With RPBE, we obtain for KNa3Se2 (space group P-4m2) (remark: doubtful: it includes the strain energy of another functional's geometry) an energy of mixing from K2Se and Na2Se in the Fm-3m structure of 36.30 meV/atom.